Task: estimate the DFT-r2SCAN result for YNi₂P₂ (I4/mmm).
Answer: density of states within about 0.2 eV of the Fermi level 0.292 states/eV per atom, Drude plasma energy (mean over directions) 4.210 eV, Drude plasma energy (in the basal plane) 4.026 eV, Drude plasma energy (along c) 4.556 eV, resistivity times mean free path, ρλ (mean over directions) 15.32 10⁻¹⁶ Ω m² and resistivity times mean free path, ρλ (in the basal plane) 17.09 10⁻¹⁶ Ω m²